Simulation summary

- dissociative (e,2e) reaction of gas-phase AlH<sub>2</sub>(NH<sub>2</sub>) leading to neutral AlH(NH<sub>2</sub>) and the H⁺ ion: ωB97M-V//ωB97X-D3(BJ) (remark: not checked against measurements) minimum energy thermochemically required for the reaction at 0 K 17.18 eV
- the gas-phase dissociative ionization e⁻ + PCl2(OtBu) → PCl2 + OtBu⁺ (rearranged) + 2 e⁻: r²SCAN-D4//ωB97X-D3(BJ) (remark: not checked against measurements) minimum energy thermochemically required for the reaction at 0 K 9.35 eV
- dissociative ionization of gaseous Co(CO)<sub>2</sub>(NO)(NH<sub>3</sub>) by electron impact to give Co(CO)<sub>2</sub>(NO) + NH<sub>3</sub>⁺ + 2 e⁻: ωB97M-V//ωB97X-D3(BJ) (remark: not checked against measurements; spin-contaminated) minimum energy thermochemically required for the reaction at 0 K 11.03 eV
- dissociative attachment process e + SnBrI<sub>3</sub> → I⁻ + SnBrI<sub>2</sub> in the gas phase: PBE0-D3(BJ)//ωB97X-D3(BJ) (remark: not checked against measurements) minimum energy thermochemically required for the reaction at 0 K -0.69 eV
- gas-phase reaction e + SrBr → Br⁺ + Sr + 2e: PBE0-D3(BJ)//ωB97X-D3(BJ) (remark: not checked against measurements) minimum energy thermochemically required for the reaction at 0 K 15.52 eV
- gas-phase dissociative electron attachment e⁻ + 2-C4F6 → CF3CCCF2 + F⁻, parent molecule: hexafluoro-2-butyne: CCSD(T)//ωB97X-D3(BJ) (remark: not checked against measurements) minimum energy thermochemically required for the reaction at 0 K 1.66 eV
- electron-induced dipolar dissociation of gaseous SeOF into O⁻ and SeF⁺: r²SCAN-D4//ωB97X-D3(BJ) (remark: not checked against measurements) minimum energy thermochemically required for the reaction at 0 K 12.86 eV
- gas-phase dissociative ionization e⁻ + HfI(NMe2) → HfI⁺ + NMe2 + 2 e⁻: r²SCAN-D4//ωB97X-D3(BJ) (remark: not checked against measurements) minimum energy thermochemically required for the reaction at 0 K 10.79 eV